Relaxed structures from a DFT study of randomly placed Zr atoms on Al sites in Zr4Al3 (P6/mmm); 6.2 per 100 lattice sites, or 14% of the Al sites

They can include metastable forms, forms that only their symmetry keeps from distorting, and reference structures, such as a clean host or a free molecule. Many lattices were held, and may come from another functional. Learned potentials proposed many of the starting structures, and made any amorphous part.

A periodic cell (77 Al and 133 Zr atoms), relaxed in PBEsol with the lattice free:
210
Lattice="-13.6701 4.7242 -0.0059 2.7311 4.736 -16.0577 -8.2102 -14.1898 -5.35" pbc="T T T"
Al -12.275 -7.082 -21.392
Zr -5.498 -9.454 -20.006
Zr -8.309 -4.779 -19.989
Zr -13.669 -4.672 -20.025
Zr -13.707 -1.557 -18.755
Zr -13.687 1.586 -18.768
Zr -8.228 -7.886 -18.723
Zr -16.423 -6.301 -18.73
Zr -10.936 -6.317 -18.729
Zr -5.471 -6.34 -18.71
Zr -16.422 -3.155 -18.731
Zr -10.967 -3.184 -18.729
Zr -5.441 -3.23 -18.692
Zr -8.247 -1.574 -18.685
Zr -2.79 -4.754 -17.451
Zr -19.143 -4.725 -17.455
Zr -11.013 -0.002 -17.522
Zr -13.646 4.748 -17.468
Zr -13.702 -4.777 -17.442
Zr -8.199 -4.812 -17.419
Zr -5.499 -0.035 -17.447
Al -8.213 -9.459 -16.055
Al -15.033 -7.097 -16.055
Al -12.305 -7.117 -16.058
Al -9.583 -7.115 -16.051
Al -16.43 -4.746 -16.063
Al -17.777 -2.39 -16.056
Al -15.084 -2.384 -16.065
Zr -12.28 -2.34 -16.051
Al -13.749 0.026 -16.078
Zr -8.264 -0.012 -16.065
Zr -2.758 -0.011 -16.054
Al -15.032 2.319 -16.073
Zr -9.548 2.323 -16.065
Al -12.349 2.37 -16.081
Al -6.765 2.385 -16.062
Al -1.343 2.403 -16.051
Al -5.423 4.701 -16.052
Al 0 4.733 -16.052
Al -10.958 4.76 -16.081
Al -12.29 7.112 -16.072
Al -9.622 7.125 -16.072
Zr -6.84 7.091 -16.094
Al -17.758 -7.074 -16.047
Al -6.843 -7.127 -16.049
Al -10.93 -4.792 -16.043
Al -5.482 -4.762 -16.036
Al -9.525 -2.503 -16.043
Al -6.834 -2.438 -16.027
Al -4.123 -2.43 -16.044
Al -4.106 2.411 -16.049
Zr -10.942 -9.455 -14.665
Zr -5.481 -9.452 -14.657
Zr -13.701 -4.782 -14.672
Zr -8.183 -4.812 -14.653
Zr -2.772 -4.759 -14.658
Zr -13.631 4.75 -14.71
Zr -8.213 4.743 -14.66
Zr -2.703 4.747 -14.652
Zr -11.02 -0.003 -14.63
Zr -5.486 -0.035 -14.638
Zr -8.214 -11.032 -13.378
Zr -8.217 -7.897 -13.378
Zr -13.675 -7.842 -13.402
Zr -16.4 -6.296 -13.382
Zr -10.942 -6.349 -13.377
Zr -5.475 -6.323 -13.38
Zr -16.429 -3.167 -13.382
Zr -10.957 -3.173 -13.367
Zr -5.453 -3.201 -13.362
Zr -13.726 -1.568 -13.383
Zr -2.756 -1.602 -13.37
Zr -13.718 1.558 -13.385
Zr -8.13 1.59 -13.354
Zr -2.732 1.608 -13.364
Zr -10.959 3.165 -13.423
Zr 0.004 3.167 -13.38
Zr -5.46 6.294 -13.369
Zr -10.973 6.351 -13.392
Zr -8.163 -1.596 -13.348
Zr -5.439 3.174 -13.339
Zr -10.908 -9.413 -12.098
Zr -8.176 -4.775 -12.104
Zr -19.141 -4.744 -12.102
Zr -13.718 -4.73 -12.101
Zr -2.753 -4.736 -12.107
Zr -10.944 0.007 -12.053
Zr -5.435 0.019 -12.067
Zr -0.122 0.066 -12.117
Zr -8.097 4.73 -12.068
Zr -2.731 4.729 -12.094
Al -9.557 -11.817 -10.702
Al -6.855 -11.81 -10.705
Al -8.195 -9.456 -10.717
Al -13.69 -9.36 -10.724
Al -17.793 -7.068 -10.712
Al -15.057 -7.069 -10.719
Al -12.327 -7.072 -10.719
Al -9.563 -7.101 -10.718
Al -6.821 -7.113 -10.721
Al -10.973 -4.769 -10.722
Al -5.454 -4.751 -10.713
Al -16.425 -4.723 -10.709
Al -17.781 -2.377 -10.721
Al -15.056 -2.36 -10.711
Al -12.37 -2.38 -10.696
Zr -9.579 -2.364 -10.703
Al -6.784 -2.377 -10.698
Al -4.107 -2.378 -10.705
Al -1.43 -2.364 -10.701
Al -13.71 -0.018 -10.697
Al -8.157 0.025 -10.685
Al -2.767 0.013 -10.702
Al -9.482 2.342 -10.674
Zr -12.306 2.42 -10.716
Al -6.799 2.355 -10.693
Al -4.086 2.377 -10.699
Al -1.395 2.4 -10.703
Al 1.329 2.417 -10.699
Zr -10.967 4.71 -10.735
Al -5.43 4.739 -10.702
Zr -5.474 -9.453 -9.324
Zr -16.472 -9.389 -9.32
Zr -10.915 -9.402 -9.335
Zr -8.164 -4.794 -9.344
Zr -13.719 -4.739 -9.335
Zr -2.758 -4.746 -9.31
Zr -10.928 -0.024 -9.271
Zr -5.435 0.003 -9.342
Zr -0.12 0.07 -9.3
Zr -8.108 4.742 -9.315
Zr -8.194 -11.046 -8.06
Zr -8.189 -7.848 -8.073
Zr -10.969 -6.368 -8.074
Zr -5.441 -6.288 -8.052
Zr -10.963 -3.132 -8.069
Zr -5.469 3.184 -8.053
Zr -13.666 -11.012 -7.988
Zr -19.143 -7.863 -8.046
Zr -13.713 -7.87 -8.038
Zr -16.424 -6.302 -8.037
Zr -5.438 -3.166 -8.031
Zr -16.416 -3.149 -8.043
Zr -13.717 -1.569 -8.03
Zr -8.148 -1.579 -8.034
Zr -2.738 -1.574 -8.032
Zr -13.706 1.567 -8.008
Zr -8.158 1.578 -8.008
Zr -2.71 1.566 -8.036
Zr -10.937 3.165 -8.003
Zr -10.947 6.339 -8.02
Zr -19.081 -4.723 -6.761
Zr -13.747 -4.709 -6.779
Zr -8.063 -4.683 -6.765
Zr -5.464 -0.115 -6.771
Zr -16.374 0.007 -6.752
Zr -11.068 -9.499 -6.749
Zr -16.385 -9.399 -6.736
Zr -10.957 0.034 -6.726
Zr 0.002 0.008 -6.718
Zr -8.252 4.797 -6.744
Zr -10.897 -4.731 -5.477
Al -19.175 -9.412 -5.365
Zr -8.27 -9.427 -5.433
Al -20.493 -7.113 -5.35
Al -17.774 -7.079 -5.357
Al -15.066 -7.081 -5.355
Al -12.395 -7.121 -5.363
Al -6.75 -7.057 -5.362
Al -16.413 -4.72 -5.362
Al -5.413 -4.73 -5.361
Al -17.747 -2.353 -5.365
Al -6.793 -2.378 -5.364
Al -4.069 -2.396 -5.357
Al -1.363 -2.354 -5.35
Al -15.053 -2.349 -5.372
Al -12.336 -2.324 -5.377
Al -9.532 -2.313 -5.368
Al -13.674 0.005 -5.363
Al -8.212 -0.044 -5.363
Al -12.312 2.378 -5.352
Al -9.604 2.384 -5.354
Al -10.956 4.753 -5.354
Al -9.614 -11.859 -5.333
Al -12.338 -11.845 -5.337
Al -13.707 -9.449 -5.339
Al -2.714 -0.044 -5.348
Zr -4.167 2.347 -5.342
Zr -6.806 2.356 -5.33
Zr -9.572 -7.056 -5.104
Zr -19.079 -4.722 -3.961
Zr -13.718 -4.702 -4.033
Zr -8.095 -4.639 -3.98
Zr -16.375 -0.009 -3.981
Zr -10.954 0.023 -3.982
Zr -13.651 4.737 -3.958
Zr -5.445 -0.135 -3.928
Zr -5.459 -6.318 -2.677
Zr -10.931 -3.125 -2.741
Zr -5.459 -3.134 -2.691
Zr -8.15 -1.582 -2.7
Zr -2.723 -1.572 -2.672
Zr -13.719 -1.544 -2.714
Zr -8.194 1.548 -2.677
Zr -13.694 1.591 -2.7
Zr -2.721 1.562 -2.662
Zr -10.981 3.179 -2.703
Zr -10.94 0.006 -1.424
Zr -5.437 -0.001 -1.357
Zr -0.035 0.03 -1.399

A periodic cell (77 Al and 133 Zr atoms), relaxed in PBEsol with the lattice free:
210
Lattice="13.6744 -4.7424 5.3349 8.1971 14.2007 -0.0044 -2.7411 4.7336 16.013" pbc="T T T"
Al 4.097 7.094 0.009
Zr 2.786 4.73 1.394
Zr 5.396 9.47 1.386
Zr 8.181 14.198 1.391
Zr 2.742 1.562 2.673
Zr 8.16 1.58 2.654
Zr 5.427 3.135 2.654
Zr 5.416 6.271 2.66
Zr 10.94 6.32 2.663
Zr 8.2 7.897 2.661
Zr 8.196 11.106 2.679
Zr 13.628 11.052 2.681
Zr 10.918 12.654 2.677
Zr 10.872 -0.093 3.924
Zr 5.43 -0.019 3.95
Zr 8.128 4.729 3.881
Zr 10.996 9.525 3.945
Zr 8.198 14.208 3.938
Zr 2.688 4.7 3.952
Zr 13.736 4.804 3.966
Zr 5.444 9.533 3.962
Zr 16.42 9.477 3.988
Al 9.545 -2.397 5.339
Al 12.276 -2.434 5.336
Al 2.722 0.004 5.341
Al 8.169 -0.038 5.337
Zr 13.631 -0.007 5.278
Al 6.777 2.347 5.341
Al 1.352 2.355 5.331
Al 4.089 2.358 5.329
Zr 9.594 2.397 5.334
Al 12.397 2.435 5.341
Al 15.076 2.382 5.348
Al 5.403 4.7 5.339
Al 16.404 4.737 5.346
Al 4.061 7.102 5.334
Zr 6.861 7.091 5.313
Al 15.065 7.131 5.343
Al 17.761 7.115 5.344
Al 20.469 7.13 5.336
Al 9.622 7.235 5.345
Al 12.339 7.161 5.349
Al 8.22 9.536 5.336
Al 13.685 9.485 5.345
Al 19.125 9.451 5.344
Al 15.037 11.838 5.333
Al 6.832 11.874 5.339
Al 9.564 11.856 5.337
Al 12.301 11.852 5.334
Zr 10.886 4.763 5.359
Zr 10.903 -0.083 6.745
Zr 5.441 -0.027 6.711
Zr 2.687 4.705 6.709
Zr 13.749 4.801 6.731
Zr 5.428 9.528 6.714
Zr 10.968 9.544 6.709
Zr 16.387 9.469 6.738
Zr 8.205 14.208 6.729
Zr 8.097 4.737 6.798
Zr 8.207 -1.596 8.006
Zr 13.665 -1.612 7.999
Zr 8.203 1.54 8.02
Zr 2.711 1.57 7.986
Zr 13.693 1.561 8.007
Zr 5.446 3.136 8.007
Zr 10.936 3.122 8.044
Zr -0.01 3.153 7.993
Zr 16.411 3.165 8.005
Zr 5.423 6.301 7.992
Zr 10.952 6.31 8.035
Zr 16.43 6.294 8.005
Zr 2.721 7.878 7.997
Zr 8.174 7.886 7.994
Zr 13.714 7.918 8.009
Zr 19.125 7.898 8.014
Zr 19.128 11.021 8.007
Zr 8.208 11.093 7.995
Zr 13.684 11.072 7.995
Zr 5.473 12.64 7.996
Zr 10.953 12.623 7.995
Zr 10.997 9.495 9.243
Zr 5.538 -0.049 9.268
Zr 10.948 -0.035 9.305
Zr 13.705 4.64 9.286
Zr 8.19 4.652 9.343
Zr 2.707 4.776 9.27
Zr 5.429 9.461 9.286
Zr 16.446 9.471 9.285
Zr 8.188 14.206 9.273
Zr 8.257 9.446 10.647
Al 12.309 -2.388 10.67
Al 8.24 -0.034 10.669
Al 13.663 -0.027 10.668
Al 6.887 2.325 10.692
Al 9.582 2.323 10.684
Al 12.315 2.315 10.674
Al 15.058 2.332 10.667
Al 1.329 2.373 10.663
Zr 4.116 2.357 10.653
Al 0.008 4.723 10.662
Al 10.922 4.661 10.687
Al 16.407 4.721 10.668
Al 5.475 4.77 10.681
Al 9.502 6.971 10.685
Al 1.362 7.073 10.671
Al 4.078 7.103 10.674
Al 6.791 7.055 10.677
Zr 12.27 7.109 10.66
Al 15.078 7.079 10.661
Al 17.763 7.112 10.671
Al 2.736 9.413 10.678
Al 13.716 9.506 10.658
Al 19.15 9.467 10.673
Al 4.114 11.837 10.675
Al 12.337 11.841 10.665
Al 15.061 11.818 10.66
Al 17.787 11.82 10.665
Al 6.813 11.855 10.669
Al 9.608 11.881 10.666
Al 5.495 14.198 10.672
Al 10.929 14.157 10.659
Al 6.851 16.553 10.662
Zr 13.685 4.658 12.019
Zr 8.207 14.204 12.05
Zr 13.745 14.167 12.029
Zr 10.957 -0.029 12.052
Zr 8.191 4.664 12.082
Zr 2.71 4.752 12.057
Zr 5.432 9.475 12.06
Zr 11.001 9.501 12.084
Zr 16.428 9.482 12.055
Zr 8.235 1.531 13.347
Zr 13.699 1.553 13.323
Zr 10.971 3.106 13.341
Zr -0.031 3.177 13.334
Zr 0.032 6.276 13.344
Zr 10.909 6.315 13.333
Zr 16.458 6.276 13.321
Zr 8.161 7.875 13.347
Zr 13.691 7.901 13.29
Zr 2.72 11.009 13.348
Zr 8.193 11.033 13.314
Zr 19.143 11.032 13.335
Zr 13.713 11.089 13.327
Zr 5.453 12.623 13.345
Zr 10.918 12.621 13.346
Zr 16.434 12.605 13.322
Zr 5.452 15.806 13.335
Zr 10.877 15.771 13.33
Zr 5.467 3.151 13.357
Zr 5.439 6.316 13.352
Zr 2.72 7.861 13.351
Zr 10.98 -0.063 14.621
Zr 13.681 4.638 14.587
Zr 2.696 4.76 14.636
Zr 8.168 4.815 14.614
Zr 5.435 9.442 14.608
Zr 10.872 9.499 14.64
Zr 16.485 9.488 14.605
Zr 8.137 14.198 14.589
Zr 13.701 14.172 14.577
Zr 4.111 2.285 16.04
Al 12.355 2.316 16.009
Al 6.849 2.365 16
Zr 9.587 2.374 16.02
Al -0.037 4.742 16.012
Al 5.446 4.749 16.008
Al 10.953 4.733 15.997
Al -1.353 7.066 16.013
Al 1.357 7.092 16.007
Al 4.072 7.099 16.005
Al 6.79 7.108 16.003
Al 9.52 7.119 16.01
Zr 12.328 7.12 16.043
Zr 14.975 7.074 15.972
Al 2.725 9.456 16.008
Al 8.152 9.47 15.999
Al 13.734 9.553 16.013
Al 4.035 11.789 16.007
Al 6.819 11.785 15.997
Al 9.493 11.832 16.007
Al 15.103 11.848 15.998
Al 17.785 11.82 16.001
Zr 12.299 11.919 16.015
Zr 5.424 14.179 16.04
Al 10.748 14.208 16.004
Al 16.422 14.167 16.003
Al 6.826 16.599 16.008
Al 9.506 16.585 16.009
Zr 5.431 9.439 17.334
Zr 10.982 -0.081 17.398
Zr 13.693 4.62 17.423
Zr 2.697 4.785 17.403
Zr 8.171 4.808 17.378
Zr 10.859 9.471 17.42
Zr 16.484 9.491 17.39
Zr 8.142 14.194 17.418
Zr 13.716 14.161 17.45
Zr 8.162 7.915 18.644
Zr 8.179 1.53 18.68
Zr 10.946 3.1 18.682
Zr 5.464 3.155 18.676
Zr 10.944 6.333 18.68
Zr 13.698 7.898 18.718
Zr 13.693 11.07 18.7
Zr 10.914 12.646 18.691
Zr 16.398 12.62 18.686
Zr 10.922 -0.003 19.962
Zr 13.714 4.709 19.997
Zr 16.303 9.478 19.959

A periodic cell (77 Al and 133 Zr atoms), relaxed in PBEsol with the lattice free:
210
Lattice="13.6648 -4.7631 5.3308 8.1747 14.213 -0.0057 -5.4688 0.0045 16.0037" pbc="T T T"
Al 1.364 2.353 0.002
Al 4.087 7.1 -0.001
Al 6.816 11.826 0
Zr 0.04 -0.028 1.383
Zr 2.748 4.712 1.378
Zr 5.444 9.452 1.381
Zr 13.621 11.079 2.641
Zr 10.892 12.643 2.65
Zr 2.717 1.581 2.665
Zr 8.131 1.555 2.654
Zr 5.425 3.172 2.663
Zr 5.471 6.309 2.658
Zr 10.889 6.358 2.664
Zr 8.173 7.884 2.666
Zr 8.188 11.032 2.661
Zr 0.01 0.063 3.94
Zr 5.407 0.051 3.938
Zr 2.748 4.686 3.947
Zr 8.173 4.776 3.928
Zr 5.431 9.447 3.942
Zr 16.456 9.374 3.889
Zr 10.946 -0.099 3.961
Zr 13.708 4.718 3.962
Zr 10.885 9.481 3.953
Zr 9.515 -2.448 5.32
Al 12.337 -2.441 5.339
Al 6.743 -2.232 5.34
Al 13.7 -0.078 5.349
Al 2.726 0.016 5.331
Al 8.098 -0.005 5.347
Al 15.066 2.333 5.338
Al 1.363 2.373 5.333
Al 4.09 2.376 5.328
Al 6.779 2.385 5.335
Zr 9.592 2.354 5.349
Al 5.456 4.743 5.329
Al 16.408 4.712 5.332
Al 10.935 4.824 5.336
Al 15.062 7.048 5.325
Al 17.782 7.039 5.331
Al 4.115 7.091 5.335
Al 6.805 7.097 5.325
Al 9.536 7.118 5.33
Al 12.274 7.103 5.341
Al 8.182 9.443 5.336
Al 19.164 9.389 5.329
Zr 13.732 9.508 5.308
Al 9.557 11.867 5.33
Al 12.229 11.884 5.322
Zr 12.25 2.318 5.358
Zr 6.789 11.86 5.352
Zr 0.034 0.078 6.698
Zr 5.385 0.05 6.722
Zr 2.739 4.684 6.708
Zr 13.701 4.739 6.722
Zr 8.144 4.778 6.723
Zr 5.433 9.445 6.723
Zr 16.461 9.376 6.75
Zr 10.885 9.472 6.712
Zr 10.949 -0.132 6.783
Zr 10.958 -3.182 8.004
Zr 2.754 -1.567 7.999
Zr 8.194 -1.592 8.025
Zr 13.683 -1.639 8.011
Zr 13.663 1.541 8.017
Zr 2.726 1.591 7.981
Zr 8.185 1.562 8.023
Zr 0.01 3.158 8.003
Zr 5.469 3.194 7.986
Zr 10.897 3.169 8.047
Zr 16.427 3.155 7.994
Zr 5.475 6.335 7.995
Zr 10.904 6.331 8.017
Zr 16.385 6.289 7.994
Zr 2.736 7.917 7.999
Zr 8.185 7.854 7.999
Zr 13.651 7.852 7.997
Zr 19.103 7.855 8.005
Zr 8.165 11.022 7.982
Zr 13.642 11.043 7.996
Zr 5.384 12.634 7.987
Zr 5.571 -0.084 9.269
Zr -0.039 -0.02 9.266
Zr 10.918 -0.018 9.338
Zr 8.195 4.748 9.277
Zr 2.735 4.841 9.281
Zr 13.606 4.799 9.283
Zr 5.419 9.44 9.281
Zr 10.931 9.406 9.275
Zr 16.373 9.463 9.299
Zr 14.999 2.335 10.641
Zr 4.132 2.376 10.635
Zr 9.532 11.847 10.629
Al 6.842 -2.415 10.675
Al 9.572 -2.39 10.671
Al 12.292 -2.365 10.674
Al 13.632 -0.061 10.672
Al -2.773 -0.04 10.673
Al 2.754 -0.004 10.656
Al 8.226 -0.024 10.669
Zr -1.355 2.365 10.677
Al 1.388 2.392 10.671
Al 6.896 2.359 10.661
Al 9.56 2.364 10.673
Al 12.24 2.359 10.673
Al 10.901 4.745 10.667
Al 16.375 4.745 10.662
Al 0.022 4.789 10.668
Al 5.491 4.792 10.664
Al 1.354 7.136 10.667
Al 4.093 7.137 10.666
Al 6.827 7.109 10.663
Al 9.548 7.086 10.669
Al 12.275 7.1 10.66
Al 15.017 7.114 10.665
Al 17.687 7.082 10.67
Al 8.154 9.428 10.663
Al 13.657 9.446 10.664
Al 2.717 9.479 10.666
Al 19.082 9.5 10.663
Al 4.077 11.818 10.668
Al 6.751 11.814 10.663
Al 12.314 11.806 10.657
Zr 5.532 -0.054 11.988
Zr 8.215 4.739 12.027
Zr 2.758 4.821 12.038
Zr 13.612 4.773 12.044
Zr 5.425 9.458 12.048
Zr -0.035 -0.041 12.081
Zr 10.891 -0.021 12.065
Zr 10.938 9.419 12.055
Zr 16.366 9.482 12.054
Zr 10.921 -3.188 13.335
Zr 2.704 -1.614 13.32
Zr 8.19 -1.582 13.323
Zr 2.703 1.564 13.306
Zr 8.255 1.565 13.312
Zr 13.649 1.579 13.323
Zr -0.008 3.187 13.347
Zr 5.47 3.157 13.273
Zr 10.931 3.162 13.326
Zr -0.005 6.341 13.338
Zr 10.936 6.296 13.318
Zr 16.363 6.299 13.337
Zr 5.452 6.369 13.324
Zr 2.703 7.909 13.326
Zr 8.192 7.877 13.332
Zr 13.64 7.852 13.319
Zr 13.624 11.014 13.325
Zr 2.711 11.05 13.335
Zr 8.147 11.05 13.334
Zr 5.405 12.615 13.345
Zr -2.759 1.55 13.354
Zr 5.402 -0.082 14.556
Zr -0.043 -0.006 14.635
Zr 10.959 0.046 14.609
Zr 8.262 4.743 14.578
Zr 13.666 4.727 14.613
Zr 2.62 4.764 14.601
Zr 10.885 9.446 14.596
Zr 16.364 9.363 14.615
Zr 5.421 9.516 14.609
Al 4.026 -2.419 15.99
Zr 6.807 -2.379 16.031
Al 9.559 -2.395 15.994
Al 2.667 -0.055 15.981
Al -2.738 -0.006 16.009
Al 8.256 -0.003 15.995
Zr 4.115 2.333 15.988
Al -1.377 2.362 16.007
Al 1.305 2.36 16.002
Zr 6.778 2.427 15.966
Al 9.609 2.379 15.996
Al 12.306 2.378 15.988
Al -0.039 4.744 15.996
Al 10.968 4.721 15.992
Al 5.327 4.812 15.982
Al 1.342 7.121 15.998
Al 4.032 7.147 15.993
Zr 6.833 7.065 16.027
Al 9.611 7.08 15.997
Al 12.289 7.08 15.987
Al 15.003 7.055 15.992
Al 13.611 9.407 15.983
Al 2.69 9.487 15.999
Al 8.174 9.507 15.992
Al 4.064 11.849 15.999
Al 9.516 11.823 15.984
Al 6.788 11.857 15.998
Zr 10.895 9.431 17.348
Zr -0.023 -0.021 17.403
Zr 5.414 -0.038 17.389
Zr 10.941 0.063 17.394
Zr 8.263 4.733 17.424
Zr 13.668 4.721 17.376
Zr 2.631 4.778 17.382
Zr 16.347 9.387 17.385
Zr 5.389 9.532 17.384
Zr 5.453 -3.23 18.674
Zr 2.677 -1.587 18.652
Zr 8.223 -1.598 18.672
Zr 8.255 1.559 18.685
Zr 5.452 3.131 18.665
Zr 10.955 3.145 18.669
Zr 10.961 6.27 18.663
Zr 13.654 7.826 18.658
Zr 8.212 7.876 18.679
Zr 10.934 -0.039 19.947
Zr 13.658 4.703 19.947
Zr 16.412 9.42 19.945
